DFT results

formula	symmetry	case	functional	remark	result
Ru(cyclo[CH2CHCHCHCHCH]) at the Al/Ru mixed-terminated RuAl(110) surface	-	-	rev-vdW-DF2	this method missed its lab check; an adsorbate's ring lies on the surface, and has nearly left its metal	formation energy with Ru(s), CH4(g) and H2(g) as reference states 5.75 eV
interstitial H near the HfO2/InP(001) interface, the InP being In-terminated	-	4.5 Å into the InP from interface 2, the lower cation-terminated (001) face of InP against HfO2, bonded to 1 H at charge +1, bonded to 1 In at charge -1, Fermi level at the VBM of InP, against H2 molecules	r²SCAN	one site in one model; the defect moves or rebonds away from this site; its depth differs with its charge; not checked against measurements	formation energy of the defect with charge q = +1 -1.40 eV
SiHI2 adsorbed on Ni/Si-terminated NiSi(111) precovered with 2.6 PF3 per nm²	-	1.16 nm² cell	rev-vdW-DF2	this method missed its lab check on clean surfaces; an adsorbed state may be short-lived	formation energy (gas-phase references: HI, SiH4, H2) -2.51 eV; coverage-induced change in adsorption energy from the clean surface (positive if weaker) 0.28 eV
TaH3(NH3)Cp2 adsorbed on N-terminated ε-TaN(10-11)	-	-	rev-vdW-DF2	this method missed its lab check; an adsorbate's ring lies on the surface, and has nearly left its metal; some starts fell apart, so it may be short-lived	reaction energy to form it from solid tantalum and gaseous CH4, NH3 and H2 7.26 eV
Ti(N(CH3)2)Cl adsorbed on Si/Ti-terminated Ti5Si3(0001)	-	-	r²SCAN+rVV10//rev-vdW-DF2	the same calculation in rev-vdW-DF2 missed its lab check; run without spin, with rev-vdW-DF2's change with spin added; the program warned about an electronic state	ΔE_form, energy zero set by solid Ti and CH4, NH3, HCl and H2 gases -2.18 eV
N-on-O substitution near the SiO2/polar Al0.25Ga0.75N interfaces	-	5.6 Å into the amorphous SiO2 from interface 1, the metal face, (0001), of Al0.25Ga0.75N against SiO2, at a site bonded to 2 Si, Fermi level at the VBM of Al0.25Ga0.75N, against N2 molecules and O2 molecules	HSE06	one site in one model; not checked against measurements	formation energy of the defect with charge q = +1 4.63 eV; formation energy of the defect with charge q = 0 5.06 eV; formation energy of the defect with charge q = -1 7.60 eV
a Si vacancy near the interface of SiO2 on Si0.75Ge0.25(110) strained to Si	-	0.8 Å into the Si0.75Ge0.25 from interface 2, at a site bonded to 1 O + 3 Si, Fermi level at the VBM of Si0.75Ge0.25, against Si	r²SCAN	one site in one model; includes a wider rearrangement of the stack; not converged with the cell's size; not checked against measurements	formation energy of the defect with charge q = 0 2.22 eV
interstitial H near the Al2O3/GaAs(001) interface, the GaAs being As-terminated	-	2.4 Å into the GaAs from interface 2, the lower As-terminated (001) face of GaAs against Al2O3, bonded to 1 As at charge +1, bonded to 1 Ga at charge -1, Fermi level at the VBM of GaAs, against H2 molecules	HISS	one site in one model; its depth differs with its charge; not checked against measurements	formation energy of the defect with charge q = +1 -0.49 eV; formation energy of the defect with charge q = -1 2.18 eV
F on O's site in amorphous Ga-Zn oxide (Ga:Zn = 5:1)	-	at an O site originally bonded to Ga at 1.85 Å, Ga at 1.85 Å, Ga at 1.89 Å, Fermi level at the conduction band minimum, against ½F2 and ½O2	DD-PBE0	a learned potential made the glass; not checked against measurements; one site in one model; it settled at another place or with other bonds	formation energy at charge +1 1.05 eV
cyclo[CCH(O)CH2CH2CCHCH2CH2] adsorbed on Rh(100)	-	-	r²SCAN+rVV10//rev-vdW-DF2	the same calculation in rev-vdW-DF2 missed its lab check; some starts fell apart, so it may be short-lived	formation energy (gas-phase references: H2O, CH4, H2) 7.05 eV
adsorbed CH2CH2I on Mo(110) with preadsorbed O at 10.7 atoms/nm²	-	slab cell with a surface area of 1.12 nm²	rev-vdW-DF2	this method missed its lab check on clean surfaces; the layer rearranges into a higher form than its reference, and a lower one may exist; the layer has a lower arrangement that the search missed	formation energy (gas-phase references: CH4, HI, H2) 0.84 eV
NiSi2	Fm-3m	neutral Si vacancy	optB86b-vdW on r²SCAN geometries	not checked against measurements	E_form vs. elemental bulk Si 0.56 eV
Al(CH3)2 on Al/Sc-terminated Al3Sc(111) with 4.3 preadsorbed N(CH3)2 per nm²	-	slab cell with a surface area of 1.16 nm²	RPBE//rev-vdW-DF2	the same calculation in rev-vdW-DF2 missed its lab check on clean surfaces	formation energy with Al(s), CH4(g) and H2(g) as reference states 1.64 eV; coverage-induced change in adsorption energy from the clean surface (positive if weaker) 0.73 eV
near-interfacial In_i defect in an a-Al2O3/a-InGaZn4O7 stack	-	1.6 Å into the amorphous InGaZn4O7 from interface 2, bonded to 5 O at charge +3, bonded to 4 O + 1 Zn at charge +1, Fermi level at the VBM of amorphous InGaZn4O7, against tetragonal In	HISS	one site in one model; includes a wider rearrangement of the stack; the defect moves or rebonds away from this site; not converged with the cell's size; a hybrid's energy for a metal is a doubtful reference; not checked against measurements	formation energy of the defect with charge q = +2 -4.73 eV; formation energy of the defect with charge q = +1 -1.93 eV
O interstitial close to the Ge(001)/Al2O3 interface	-	0.5 Å into the Ge from interface 2, the lower (001) face of Ge against Al2O3, bonded to 3 Ge at charge 0, bonded to 1 Al + 2 Ge at charge -2, Fermi level at the VBM of Ge, against O2 molecules	r²SCAN	one site in one model; not converged with the cell's size; not checked against measurements	formation energy of the defect with charge q = 0 -2.00 eV
near-interfacial O_i defect in an a-Al2O3/a-InGaZnO4 stack	-	z = 0.9 Å into a-Al2O3 (z = 0 at interface 2), nearest bonded atoms 2 O at q = +2 and 3 Al at q = -2, εF = ε_VBM of a-InGaZnO4, μ set by molecular O2	r²SCAN	one site in one model; its depth differs with its charge; not checked against measurements	formation energy of the defect with charge q = +1 0.49 eV